Calculated properties

Formula & Case & Functional & Remark & Result \\
\hline
SiHCl(a) → SiH(a) + Cl(a) on the Rh(111) facet & - & r2SCAN+rVV10//rev-vdW-DF2 & the same calculation in rev-vdW-DF2 missed its lab check; the slab's lower magnetic state isn't used & intrinsic activation energy of the surface step, from the adsorbed reactant 0.11 eV \\
the reaction SiHOC(CF3)(CHC(CF3)(O))* → SiOC(CF3)(CHC(CF3)(O))* + H* on Ir(111) & - & rev-vdW-DF2 & - & Si-H separation at the saddle point for the dissociating bond 1.58 Å; ν‡ (magnitude of the imaginary frequency, fixed slab) 475 cm⁻¹; net atomic Bader charges summed over the adsorbate in the transition state 0.29 e; ΔZPE‡ (forward) -0.04 eV \\
(0001)-oriented wurtzite AlN between short-circuited (110)-oriented RhAl electrodes & monodomain ferroelectric 8 cation layers thick, CsCl-type RhAl constrained to its in-plane lattice, abrupt interfaces & PBEsol with a finer k-mesh on r2SCAN+rVV10 geometries & the same calculation in r2SCAN+rVV10 missed its lab check; the electrode is strained by up to 6.4%; sensitive to the k-mesh; includes any change in the interface's bonding & change in electron barrier height on polarisation reversal (pointing away from the electrode minus towards it) 0.22 eV \\
amorphous InGaZnO$_4$ & O atom (bonded to 1 In, 1 Ga and 2 Zn; to 1 In, 1 Ga and 1 Zn without the defect; 2.80 Å from the defect) at interstitial H (charge -1; as a hydroxyl; nearest metals Ga at 2.4 Å, Ga at 2.6 Å, Zn at 2.9 Å, In at 2.9 Å and Zn at 3.0 Å) & DFT (r2SCAN) & such values missed their lab check; a learned potential made the glass; it may ionize in a larger cell; metals trap two of the electrons, and in HSE06 such forms are almost never as stable as charge +1; includes a lasting rearrangement of the glass & ¹⁷O quadrupolar coupling constant C_Q 2.59 MHz; EFG tensor asymmetry 0.51 \\
CuAu-I Ga$_{0.5}$Al$_{0.5}$As & gallium-site copper, chemically ordered alloy & hybrid DFT (HSE06) & - & nearest-neighbor Cu-As distance (charge state 0) 2.38 Å; Cu off-site displacement, q = 0 0.04 Å; nearest-neighbor Cu-As distance (charge state -1) 2.39 Å; Cu off-site displacement, q = -1 0.02 Å; nearest-neighbor Cu-As distance (charge state -2) 2.39 Å; Cu off-site displacement, q = -2 0.01 Å \\
gas-phase reaction cyclo[C(CH(CH3)2)CH2CH2C(CH3)CHCH] → cyclo[C(C(CH2)(CH3))CH2CH2C(CH3)CHCH] + H2 & - & r2SCAN+rVV10//PBE0-D3(BJ) & not checked against measurements & reaction enthalpy at 298 K 102.5 kJ/mol \\
solid Cu(tfac)2 & crystal of discrete molecules packed in P$\bar{1}$, 1 f.u. in the primitive cell & rev-vdW-DF2 & this method missed its lab check on differences between like compounds; this functional's sublimation energies depend on the pseudopotentials & vibrationless sublimation energy Δ$_{sub}$E at 0 K 128.4 kJ/mol; molar sublimation enthalpy Δ_subH_m(298 K) 121.9 kJ/mol; crystal dissociation energy into unrelaxed monomers 131.7 kJ/mol; monomer relaxation energy E(optimized) − E(crystal geometry) -3.3 kJ/mol \\
dissociative electron ionisation of an isolated OsH molecule (products: Os, H⁺, 2 e⁻) & - & CCSD(T)//ωB97X-D3(BJ) & not checked against measurements & 0 K thermochemical threshold energy 16.09 eV \\
BCl(NH$_2$)⁻ formation by electron attachment to gas-phase BCl$_2$(NH$_2$) with loss of a neutral chlorine atom & - & CCSD(T)//ωB97X-D3(BJ) & not checked against measurements & 0 K thermochemical threshold energy 4.42 eV \\
amorphous 1:1:4 indium-gallium-zinc oxide & O atom (neighbours Ga at 1.84 Å (which has 4 O), Zn at 1.99 Å (4 O), Zn at 2.02 Å (4 O)), quenched sample no. 1, free of defects, convolved with a 1 eV broadening function, energies calibrated on the observed peak of ZnO & LAK with a full core hole on r2SCAN geometries & such values missed their lab check; a learned potential made the glass & photon energy at which the O K-edge absorption cross section first reaches 0.25 Mb 531.76 eV; E$_{centroid}$ (O K-edge XAS, 528–548 eV) 538.73 eV; O K-edge XANES peak energy (peak 1 of 4) 533.9 eV; photon energy of O K-edge absorption peak 2 of 4 537.0 eV; O K-edge XAS peak energy E$_{peak}$ (3rd of 4) 539.1 eV; X-ray absorption peak energy E$_p$ (O K edge, 4th of 4 peaks) 542.5 eV \\
reaction between adsorbed H$_2$O and one oxygen adatom to yield 2 surface-bound OH species on the Ni/Si-terminated (111) face of NiSi & - & harmonic transition-state theory on RPBE//rev-vdW-DF2 & - & log10 k$_b$ (s⁻¹ per site, unit coverages) at 300 °C 2.7 \\
cyclo[C(CH$_2$CH$_3$)(O)CCHCHCHCH] surface species on molybdenum (321) & - & optB88-vdW//rev-vdW-DF2 & the same calculation in rev-vdW-DF2 missed its lab check & formation energy w.r.t. CH$_4$(g) + H$_2$O(g) + H$_2$(g) 5.11 eV \\